the reaction Al(CH3CH(CH2)CH3)2(N(CH3)2)* → Al(CH3CH(CH2)CH3)2* + N(CH3)2* on Al/Sc-terminated Al3Sc(111) was studied in RPBE//rev-vdW-DF2 (remark: this method puts whole depositions too far uphill), where its reaction energy (each species adsorbed separately) equals -0.11 eV.
the gas-phase reaction [BH2I]2 → 2 BH2I was studied in r2SCAN-D4//PBE0-D3(BJ) (remark: not checked against measurements), where its dissociation enthalpy at 298 K equals 118.1 kJ/mol.
Within HSE06 on r2SCAN geometries, an O atom (bonded to 2 In and 1 Zn; 2.50 Å from the defect) at an O vacancy (charge 0; the missing O was bonded to 2 In, 1 Ga and 1 Zn; nearest metals Ga at 1.5 Å, Zn at 1.8 Å, In at 2.0 Å, In at 2.5 Å and Zn at 3.3 Å) in a-InGaZnO4 obtained at a quenching rate of 3 K ps⁻¹ (remark: such values missed their lab check; a learned potential made the glass) is found to have a quadrupole coupling C_Q of ¹⁷O of 6.11 MHz.
HCOO* → CO2* + H* on Ru(0001) was studied in r2SCAN+rVV10//rev-vdW-DF2 (remark: the same calculation in rev-vdW-DF2 missed its lab check), where its activation barrier from the adsorbed reactant equals 0.65 eV.
Within r2SCAN, the Σ5 (430)/(100)[001] asymmetric tilt grain boundary in CsCl-type IrAl (remark: not checked against measurements) is found to have a work of separation of 3.44 J/m².
Within harmonic transition-state theory on rev-vdW-DF2, the reaction SiH2SiH2* → 2 SiH2* on Si-terminated C49-TiSi2(021) (axes a < c < b) (remark: this method missed its lab check on barriers; the saddle has no imaginary mode on a rigid slab; an earlier saddle may be higher) is found to have a log10 of the forward rate constant in s⁻¹ (200 °C) of 6.1, a log10 of the forward rate constant in s⁻¹ (300 °C) of 7.3, a log10 of the forward rate constant in s⁻¹ (400 °C) of 8.2 and a log10 of the backward rate constant in s⁻¹ (300 °C, per site at unit coverages) of 11.3.
The reaction O-SiHCl2* + H2O → O-SiHCl(OH)* + HCl (co-reactant's ligand exchange; following O-H* + SiHCl3 → O-SiHCl2* + HCl; the grafted Si is bonded to one O of the surface) on OH-covered a-SiO2 with 4.1 OH nm⁻² (1.45 nm² slab cell) was studied in RPBE//r2SCAN+rVV10 (remark: not checked against measurements; one patch of a glass that a learned potential made), where its adsorption energy before reaction (negative if bound) equals -0.16 eV, its reaction energy (from the separated reactants to the separated products) equals -0.28 eV, its reaction energy (from the separated reactants to the separated products, at the best site found) equals -0.13 eV, its reaction energy (from the separated reactants to the adsorbed products, before desorption) equals -0.28 eV and its desorption energy of the gaseous product equals 0.00 eV.
Within r2SCAN, an O atom (neighbours Ga at 1.89 Å (which has 4 O), Ga at 1.90 Å (4 O), Ga at 2.10 Å (4 O); 3.03 Å from the defect) at an O vacancy (charge +1; the missing O was bonded to 3 Ga; nearest metals Ga at 1.5 Å, Ga at 1.9 Å, Ga at 2.2 Å, Ga at 3.2 Å and Ga at 3.6 Å) in amorphous Ga-Zn oxide (Ga:Zn = 5:1) (remark: a learned potential made the glass; this form is never the stable one in HSE06) is found to have a net s spin on the atom (in its PAW sphere) of 0.009 electrons and a net p spin on the atom (in its PAW sphere) of 0.059 electrons.